With PBEsol, we obtain for GaZr2B (space group R-3m) (-0.5% biaxial strain in the (11-20) plane) a volume of 17 Å3/atom.